Simulation summary

* gaseous RhO(OH), name: hydroxooxorhodium: binary-encounter-Bethe (BEB) theory on G0W0 levels//ωB97X-D3(BJ) (remark: not checked against measurements) Maxwellian EII rate coefficient at kT_e = 2 eV 2.4e-16 m³/s, Maxwellian EII rate coefficient at kT_e = 3 eV 1.9e-15 m³/s, Maxwellian EII rate coefficient at kT_e = 5 eV 1.2e-14 m³/s, Maxwellian EII rate coefficient at kT_e = 10 eV 6.3e-14 m³/s
* ordered Hf0.5Zr0.5O2 (Pc, No. 7), Al_Hf defect, M_tot = 2 μ_B at q = +1, M_tot = 1 μ_B at q = 0: HISS (remark: the same atoms are lower as another defect; such values missed their lab check) lattice relaxation energy in charge state +1, starting from the relaxed structure of charge state 0 1.35 eV, Huang-Rhys parameter for charge state +1, from the relaxed geometry of charge state 0 41, effective vibrational energy ħΩ of the charge +1 state along the +1/0 configuration coordinate 28 meV, lattice relaxation energy in charge state 0, starting from the relaxed structure of charge state +1 1.38 eV, Huang-Rhys parameter for charge state 0, from the relaxed geometry of charge state +1 40, effective vibrational energy ħΩ of the charge 0 state along the +1/0 configuration coordinate 30 meV